DFT results

RPBE//rev-vdW-DF2 run on reaction H2O* + O* → 2 OH* on Si-terminated NbSi2(10-12) precovered with 13.7 O per nm², lateral cell area: 1.53 nm² (remark: the layer has a lower arrangement that the search missed; the surface itself rearranges; the layer rearranges into a higher form than its reference, and a lower one may exist; may include a further rebuilding of the surface; the barrier may be too low, as DFT didn't follow the whole path) finished: difference in gas-referenced transition-state energy between the covered and clean surfaces (covered − clean) = -0.42 eV